Computed values

Crystal & Functional & Valence offset (film less substrate) [eV] & Conduction offset (film less substrate) [eV] \\
\hline
Fm-3m SrO(100) on Fm-3m PbS(100) & r²SCAN+rVV10 with HSE06 band edges & -2.08 & 2.25 \\